First-principles data

cubic Sr2AuAs (space group Fm-3m, cubic) was studied in HSE06, where its calculated Eg^dir equals 1.06 eV, its crystal density equals 6.66 g/cc and its E_compound − E_competing phases equals 48 meV/atom.